Simulation summary

At the r²SCAN+rVV10 level, PdNb2Se6 (C2/m) shows an interband imaginary permittivity ε″ at 3 eV of 11 and an interband imaginary permittivity ε″ at 5 eV of 9.9. According to r²SCAN, Ba2Ag3Zn4Sn (P-4m2) has a hyperbolic bandwidth of 0.00 eV and an avg. Im ε_inter for λ from 800 to 2500 nm of 43.